monoclinic (P21/c) ZrO2 with Ta on 3.12% of cation sites and N on 1.56% of anion sites (stress-free, one quasi-random Zr31TaO63N cell) was studied in LDA (remark: not checked against measurements), where its shortest lattice parameter of the pseudocubic cell equals 5.083 Å, its middle pseudocubic lattice parameter equals 5.173 Å and its largest pseudocubic lattice parameter equals 5.243 Å.